DFT results

diffusion of Al along the Rh(111)–β-Si₃N₄(0001) coincidence boundary, 25:3 coincidence cell, rotation angle 30°, Si₃N₄ strained by 2% and 2% | r²SCAN (remark: this method missed its lab check; an idealized interface) | segregation energy relative to the most stable site in bulk Rh (negative = favourable): -0.36 eV
Nb diffusion along the coincidence interface of Rh(111) with Ti-terminated TiN(111), matched at 16:13 surface cells, rotated by 13.9°, TiN strained by -0.4% and -0.4% | PBEsol (remark: the same calculation in r2SCAN missed its lab check; an idealized interface; metastable, as the host can rebuild around the defect) | segregation energy relative to the most stable site in bulk Rh (negative = favourable): 0.11 eV